First-principles data

The (0001) facet of ilmenite TiCdO3 [R-3, rhombohedral] was studied in HSE06, as a correction to r2SCAN+rVV10 (remark: about 1.0 eV more on a face of like energy), where its E_vac − E_VBM (HSE06) equals 6.62 eV and its HSE06 electron affinity equals 1.98 eV.
The (11-1) surface of Be2Sn2As3P [C2] was studied in HSE06, as a correction to r2SCAN+rVV10, where its E_vac − E_VBM (HSE06) equals 5.28 eV and its HSE06 electron affinity equals 3.94 eV.
Within HSE06, as a correction to r2SCAN, the (010) facet of perovskite ScPrO3 (against: GaN) (remark: 4f levels left out) is found to have an E_vac − E_VBM (HSE06) of 5.35 eV and a HSE06 electron affinity of -0.76 eV.
Within HSE06, as a correction to r2SCAN+rVV10, the (001) facet of Bi2O2Se [I4/mmm, tetragonal] (remark: about 1.2 eV less on a face of like energy) is found to have an E_vac − E_VBM (HSE06) of 5.82 eV and a HSE06 electron affinity of 4.72 eV. As measured, Bi2O2Se (I4/mmm) has an ionisation energy of 5.1 eV (n-type, valence band level).
The (110) facet of Cd4TeSe2S [I-42m, tetragonal] was studied in HSE06, as a correction to r2SCAN+rVV10, where its E_vac − E_VBM (HSE06) equals 6.15 eV and its hybrid-functional (HSE06) electron affinity at the most stable facet equals 4.59 eV.
The (001) surface of Ba3Hf2O7 [I4/mmm] was studied in HSE06, as a correction to r2SCAN+rVV10, where its E_vac − E_VBM (HSE06) equals 4.68 eV and its hybrid-functional (HSE06) electron affinity at the most stable facet equals -0.53 eV.
Within HSE06, as a correction to r2SCAN+rVV10, the (11-20) surface of La2CoGaO6 [R-3] is found to have an E_vac − E_VBM (HSE06) of 7.26 eV and a HSE06 electron affinity of 3.55 eV.
The (010) facet of GaZnPS [Pmm2, orthorhombic] was studied in HSE06, as a correction to r2SCAN+rVV10 (remark: from the mean of two faces 0.7 eV apart), where its E_vac − E_VBM (HSE06) equals 5.74 eV and its hybrid-functional (HSE06) electron affinity at the most stable facet equals 4.00 eV.